According to r2SCAN, a Cr-for-Si substitution in palladium silicide (Pd2Si) (P-62m) (the lowest of the inequivalent sites, rich limits set by the pure elements or spontaneous vacancies, ignoring other compounds) (remark: not checked against measurements) has a heat of solution of bulk chromium at the Pd-rich limit of -0.03 eV and a heat of solution of bulk chromium at the Si-rich limit of 2.05 eV.